DFT results

We ran PBE+D3(BJ) on BiSbS3 [C2/m] (on the lattice of BiSbSe3) and found that its mean NN distance is 2.561 Å and its average first-shell bond length around the S site is 2.796 Å.